Calculated properties

magnesium lead tin sulfide (Mg₂Pb₂SnS₅) (R3m, no. 160) by HISS -> calculated VBM–CBM gap 0.90 eV